{"formula": "pseudomorphic Mo on clean Ti-terminated TiN(111)", "xc": "RPBE", "remark": "the same calculation in r2SCAN+rVV10 missed its lab check on wetting; the slab's magnetism may be an artefact", "incremental formation energy per atom of layer 1 vs. unstrained bulk metal (negative values indicate wetting) [eV]": 0.53, "energy per atom to add ML 2, referenced to strain-free bulk metal [eV]": -0.02, "energy per atom to add ML 3, referenced to strain-free bulk metal [eV]": 0.41, "surface energy change Δγ at 1 ML, with the film metal referenced to its bulk [J/m2]": 1.10, "Eb(1 ML) = (E_slab + N E_atom − EML/slab)/N [eV]": 5.12}